When Mo on In's site next to a vacancy of In in bixbyite In2O3 (space group Ia-3) (charge +1, spin 1/2, on the In site with 6 O at a mean 2.18 Å and the In site with 6 O at a mean 2.19 Å, about C1 symmetry, nucleus: In with 6 O at 2.15 to 2.20 Å, 4.51 Å from the atom with the most spin) is calculated with r2SCAN on HSE06 geometries (remark: this charge is never the stable one), the NQCC of ¹¹⁵In is 136 MHz and the N↑ − N↓ in the atom's Voronoi cell is 0.000 electrons. We ran r2SCAN on HSE06 geometries on a tungsten-for-indium substitution in InGaZnO4 (space group P2/m) (Ga and Zn ordered in rows, charge +1, spin 1, on the In site with 6 O at a mean 2.19 Å, about C2h symmetry, nucleus: In with 6 O at 2.14 to 2.24 Å, 3.33 Å from the atom with the most spin, mean of 4 alike) (remark: sensitive to the k-mesh) and found that its NQCC of ¹¹⁵In is 146 MHz and its N↑ − N↓ in the atom's Voronoi cell is 0.021 electrons. We ran PBEsol on HSE06 geometries on In on Zr's site in monoclinic ZrO2 (space group P21/c) (charge 0, spin 1/2, about C1 symmetry, nucleus: In with 6 O at 2.10 to 2.36 Å, part of the defect, 2.5 Å from the atom with the most spin) (remark: a lower, rearranged state exists) and found that its NQCC of ¹¹⁵In is 148 MHz and its N↑ − N↓ in the atom's Voronoi cell is 0.003 electrons. We ran HSE06 on a carbon-for-oxygen substitution paired with an indium-for-hafnium substitution in monoclinic HfO2 (charge 0, spin 1/2, on the O site with 3 Hf at a mean 2.08 Å, about C1 symmetry, nucleus: In with 5 O at 2.05 to 2.42 Å and 1 C at 2.10 Å, part of the defect, 2.1 Å from the atom with the most spin) and found that its NQCC of ¹¹⁵In is -499 MHz, its electric field gradient asymmetry parameter is 0.38, its N↑ − N↓ in the atom's Voronoi cell is -0.001 electrons, its site-projected net spin of s character (PAW sphere) is -0.012 electrons, its PAW-sphere p spin population of the atom is -0.001 electrons and its d-projected spin magnetization within the atom's PAW sphere is 0.005 electrons. We ran DD-PBE0 on HSE06 geometries on an indium-for-gallium substitution paired with a lithium-for-gallium substitution in GaN (charge 0, spin 1, about C1 symmetry, nucleus: In with 4 N at 2.09 to 2.12 Å, part of the defect, 3.81 Å from the atom with the most spin) and found that its NQCC of ¹¹⁵In is -76.2 MHz and its N↑ − N↓ in the atom's Voronoi cell is 0.002 electrons.